r2SCAN+rVV10 predicts that AlN(10-10), with one NH2 on each top Al and one H on each top N, after replacing 6.5 NH2 per nm² by Cl (0.93 nm² cell) has a number of broken back bonds in the cell of 0.0.

r2SCAN+rVV10 predicts that initially clean W(110) after adsorption of 4.7 Cl atoms per nm² (0.85 nm² cell) has a number of broken back bonds in the cell of 0.0.

r2SCAN+rVV10 predicts that initially clean Pt(111) after adsorption of 15.0 Br atoms per nm² (0.80 nm² cell) (remark: a rebuilt layer, which a real surface needn't reach; r2SCAN+rVV10's magnetism here may be an artefact) has a number of broken back bonds in the cell of 18.

r2SCAN+rVV10 predicts that a rearranged form of bare monoclinic HfO2(001), after adsorbing 17.1 HF per nm² (1.05 nm² cell) (remark: a rebuilt layer, which a real surface needn't reach) has a number of broken back bonds in the cell of 14.

r2SCAN+rVV10 gives initially clean Ru(0001) after adsorption of 15.9 F atoms per nm² (0.76 nm² cell) a number of broken back bonds in the cell of 0.0.

r2SCAN+rVV10 predicts that α-quartz SiO2(0001) with 9.7 nm⁻² geminal silanols, after F substitution of 9.7 nm⁻² OH (1.44 nm² cell) has a number of broken back bonds in the cell of 0.0.

r2SCAN+rVV10 gives initially bare InP(110), after adsorbing 8.2 HCl per nm² (1.47 nm² cell) (remark: a rebuilt layer, which a real surface needn't reach) a number of broken back bonds in the cell of 8.

r2SCAN+rVV10 predicts that initially clean Mo(100) after adsorption of 15.2 N atoms per nm² (0.79 nm² cell) (remark: a rebuilt layer, which a real surface needn't reach; r2SCAN+rVV10's magnetism here may be an artefact) has a number of broken back bonds in the cell of 11.

r2SCAN+rVV10 predicts that F/diamond(100), coverage 23.7 F nm⁻², adsorbed on the clean 2×1 reconstruction with symmetric dimers (1.01 nm² cell) (remark: a rebuilt layer, which a real surface needn't reach; r2SCAN+rVV10's magnetism here may be an artefact) has a number of broken back bonds in the cell of 18.

r2SCAN+rVV10 gives initially clean amorphous Al2O3 with 5.4 O atoms per nm² each replaced by 2 Cl (1.11 nm² cell) (remark: a rebuilt layer, which a real surface needn't reach; one patch of a glass that a learned potential made) a number of broken back bonds in the cell of 9.

r2SCAN+rVV10 gives initially clean Ni(111) after adsorption of 1.6 H atoms per nm² (0.62 nm² cell) a number of broken back bonds in the cell of 0.0.

r2SCAN+rVV10 predicts that initially bare Al(110), after adsorbing 17.8 O per nm² (0.90 nm² cell) (remark: a rebuilt layer, which a real surface needn't reach) has a number of broken back bonds in the cell of 41.

r2SCAN+rVV10 predicts that initially bare MgO(100), after adsorbing 2.8 HBr per nm² (1.41 nm² cell) (remark: a rebuilt layer, which a real surface needn't reach) has a number of broken back bonds in the cell of 4.

r2SCAN+rVV10 predicts that Si(111) with one H on every top Si atom after H→Br exchange of 2.6 per nm² (1.15 nm² cell) has a number of broken back bonds in the cell of 0.0.

r2SCAN+rVV10 predicts that initially bare Si0.5Ge0.5(100), with buckled dimers (p(2×2)), after adsorbing 3.3 Br per nm² (1.23 nm² cell) (remark: one random arrangement of the alloy) has a number of broken back bonds in the cell of 0.0.

r2SCAN+rVV10 predicts that germanium (100) surface, initially bare with p(2×2) buckled dimers, after adsorption of 3.1 × 10¹⁴ HF molecules/cm² (1.28 nm² cell) has a number of broken back bonds in the cell of 0.0.

r2SCAN+rVV10 predicts that anatase TiO2(101) with 7.8 HBr per nm² adsorbed on the clean surface (1.16 nm² cell) (remark: a rebuilt layer, which a real surface needn't reach) has a number of broken back bonds in the cell of 2.

r2SCAN+rVV10 gives fluorinated monoclinic-phase ZrO2(-111) in a rearranged configuration carrying F, with O atoms replaced at an areal density of 2.3 nm⁻², each by 2 F (1.33 nm² cell) (remark: a rebuilt layer, which a real surface needn't reach) a number of broken back bonds in the cell of 5.

r2SCAN+rVV10 predicts that initially bare (111)-oriented bixbyite In2O3 after a surface uptake of 10.1 × 10¹⁴ H atoms/cm² (1.78 nm² cell) (remark: a rebuilt layer, which a real surface needn't reach; electrons probably enter the slab's conduction band, so it's sensitive to the cell and method) has a number of broken back bonds in the cell of 23.

r2SCAN+rVV10 predicts that initially bare TiN(100), after replacing 1.4 N per nm² by 3 Cl each (0.71 nm² cell) has a number of broken back bonds in the cell of 0.0.

r2SCAN+rVV10 predicts that a reconstruction of the clean β-phase Ga2O3 (010) face, after HCl adsorption (0.7 molecules nm⁻²) (1.37 nm² cell) (remark: a rebuilt layer, which a real surface needn't reach) has a number of broken back bonds in the cell of 2.

r2SCAN+rVV10 gives the β-Si3N4(0001) surface with NH2 and NH densities of 6.0 and 6.0 per nm², after 2.7 HCl per nm² were adsorbed (1.50 nm² cell) a number of broken back bonds in the cell of 0.0.

r2SCAN+rVV10 gives Ir(111), with a quarter layer of O in fcc hollows (2×2), after adsorbing 11.8 Cl per nm² (1.02 nm² cell) (remark: a rebuilt layer, which a real surface needn't reach; r2SCAN+rVV10's magnetism here may be an artefact) a number of broken back bonds in the cell of 25.

r2SCAN+rVV10 gives initially bare cubic TaN(100), after replacing 2.6 N per nm² by O (0.77 nm² cell) (remark: a rebuilt layer, which a real surface needn't reach; r2SCAN+rVV10's magnetism here may be an artefact; the starting surface has a lower form) a number of broken back bonds in the cell of 2.